1. Rb3La3S3Te2Se (Cm): DFT-PBEsol formation energy from the elements -1.72 eV/atom